Computed values

4H-SiC, silicon-site nickel, 4H polytype, charge -1, spin 3/2, on the hexagonal site of Si, about C3v symmetry, nucleus: C with 4 Si at 1.87 to 1.90 Å, 4.76 Å from the atom with the most spin, mean of 6 alike; HSE06; ¹³C isotropic hyperfine parameter a_iso: 2.96 MHz; axial component b of the carbon-13 hyperfine tensor (A∥ = a + 2b): 0.84 MHz; atomic spin population (Voronoi partitioning): 0.019 electrons; net s-electron spin within the atom's projector augmented-wave sphere: 0.002 electrons; site-projected net spin of p character (PAW sphere): 0.011 electrons